First-principles data

With HSE06 on r²SCAN geometries, we obtain for an In atom (bonded to 5 O; to 6 O without the defect; 1.93 Å from the defect) at an O vacancy with one H 3.3 Å away (charge -1; as H on metal; the missing O was bonded to 3 In and 1 Zn; the metals nearest to the vacant site are In at 1.8 Å, In at 1.9 Å, In at 2.0 Å, In at 3.4 Å and In at 3.5 Å) in amorphous InZnO_x (In/Zn = 2/1) (remark: such values missed their lab check, which had only other elements; a learned potential made the glass; metals trap two of the electrons, and in HSE06 such forms are almost never as stable as charge +1) a quadrupole coupling C_Q of ¹¹⁵In of 160 MHz.

With DD-PBE0 on HSE06 geometries, we obtain for Ti on Hf's site next to interstitial H in HfO2 in Pca21 (charge -3, spin 1, about C1 symmetry, nucleus: Hf with 7 O at 2.05 to 2.22 Å, 3.46 Å from the atom with the most spin) (remark: the electron may be partly the host's own) a net spin on the atom (in its Voronoi cell) of 0.006 electrons.

With HSE06 ΔSCF, we obtain for a Ga atom (bonded to 4 O at 1.82 to 1.93 Å; 2.8 Å from the defect's centre; 0.8 Å into the amorphous InGaZn4O7 from the interface) at an O vacancy (charge +2; 0.6 Å into the amorphous InGaZn4O7 from the interface) in a stack of a-HfO2/a-InGaZn4O7 stack (remark: atoms' shifts narrowly missed their lab check; one small model of the interface; includes a wider rearrangement of the stack) a core-level Ga 2p binding-energy shift (relative to the mean line inside the amorphous InGaZn4O7 without the defect) of -0.05 eV.

With r²SCAN-D4//ωB97X-D3(BJ), we obtain for the gas-phase reaction CoCp(CO) + Si(OH)3(Si(OH)3) → Co(Si(OH)3)2Cp(CO) (second reactant: a molecular model of an oxygen vacancy, which is an Si-Si bond; surface modeled: silica) (remark: not checked against measurements) a reaction enthalpy at 298 K of -216.0 kJ/mol.

Calculations on AlI3 adsorbed on I-precovered (6.4 nm⁻²) Al-terminated Al3Ti(110) (1.4 nm² cell) with rev-vdW-DF2 (remark: the layer rearranges into a higher form than its reference, and a lower one may exist; an adsorbed state may be short-lived; it may split as it lands; the layer has a lower arrangement that the search missed) yield a net Bader charge on the adsorbate of -0.78 e, a work function change on adsorption of 0.10 eV and a highest harmonic wavenumber of the adsorbate of 286 cm-1.

Calculations on the recoil ejection of SiF(OH) from the surface of α-quartz SiO2(0001), bare surface closed by siloxane (Si–O–Si) bridges, with HF added at 3.5 per nm² (kick along the outward normal to the group SiF(OH) as a whole, which has 2 Si-O bonds to the surface and whose Si lies 2.08 Å below the highest atom, 1.44 nm² cell at 0 K) with r²SCAN (remark: not checked against measurements) yield a frozen-atom removal energy (to take neutral SiF(OH) far away with every atom frozen) of 11.09 eV.

With r²SCAN, we obtain for Mo-doped Σ3 (112)[1-10] symmetric tilt grain boundary of fcc Ir (substituting for Ir 3.7 Å from the boundary plane, one solute atom per 0.72 nm²) (remark: this method missed its lab check) a segregation energy from a substitutional site in bulk Ir (negative if bound) of 0.16 eV.

Calculations on the O vacancy (V_O) in rutile (titanium dioxide) (charge 0, spin 1, about C1 symmetry, nucleus: Ti with 6 O at 1.98 to 2.05 Å, 7.52 Å from the atom with the most spin) with DD-PBE0 on HSE06 geometries (remark: hardly checked against measurements for such a metal; the orbital term is left out, and may be large) yield an axial ⁴⁷Ti hyperfine coupling b (A∥ = a + 2b) of 5.22 MHz.